Computed values

- a-Ta0.9La0.1O1.46N0.63 on a GaN substrate: r2SCAN with hybrid band edges (remark: a learned potential made the glass) hole tunneling barrier 0.161 eV